| Formula | Space group | Functional | Volume [Å³ per atom] |
|---|---|---|---|
| Ag₅Au | Amm2 | r2SCAN | 17 |